{"formula": "α-MoB", "case": "uniaxial [001] strain of -3%", "xc": "DFT-LDA", "calculated band gap [eV]": 0.00, "measured": "unstrained MoB (α, I41/amd): band gap = 0 eV (metallic, no gap)"}
{"formula": "MgZnSe2", "sg": "Aem2, No. 39", "xc": "GGA-PBEsol", "remark": "doubtful: it relaxed to a cell whose proportions differ from the given one's by over 8%", "calculated band gap [eV]": 1.83}